DFT results

## amorphous SiO2 with 4.1 OH per nm², etch step (*O)Si(OH)3 + H3PO4(g) → *OH + Si(OH)3(OPO(OH)2)(g) (H3PO4 breaking the last Si-O back bond; once the site has reacted with 2 H2O), at the Si that starts bonded to O at 1.61, O at 1.61, O at 1.63 and O at 1.65 Å, whose 1.63 Å bond breaks, 1.45 nm² cell
r2SCAN+rVV10 results
remark: one patch of a glass that a learned potential made; one site of one small amorphous model; the surface is metastable, as it has a lower form
product O-H bond length (new bond): 0.98 angstrom